formula  symmetry  theory  result
RuSi(0 0 1) slab  Pnma  r2SCAN  work function Φ 4.45 eV
Fe4GaTe  P-62m  r2SCAN  calculated energy gap 0.00 eV